DFT results

[r²SCAN] Sr2ZrAu3Sb4 (P-4m2) (remark: without LO-TO splitting): highest Γ-point phonon frequency = 207 cm^-1